DFT (r2SCAN) gives the Al-N pair (Al on Rh's site and interstitial N) in Rh (Fm-3m) (108-site supercell, 2.08 Å apart, sharing 4 host neighbours, N beside 5 Rh) a shortest N-Rh interatomic distance of 1.97 Å.